Computed values

* YPd5Tl(010) slab (Cmmm), slab: large: RPBE adsorption energy of O by RPBE 2.36 eV
* atokite (Pd3Sn), (111) slab, slab: large: RPBE adsorption energy of O by RPBE 1.56 eV, adsorption energy of OH by RPBE 0.76 eV, adsorption energy of O less that of OH by RPBE 0.80 eV
* Co2NiPt4Au2 (C2/m), (001) surface, slab: large: RPBE adsorption energy of O by RPBE 2.37 eV, adsorption energy of OOH by RPBE 4.28 eV, adsorption energy of O less that of OOH by RPBE -1.91 eV
* Co3Ni2Pd(001) slab (C2/m), slab: large: RPBE adsorption energy of O by RPBE 0.88 eV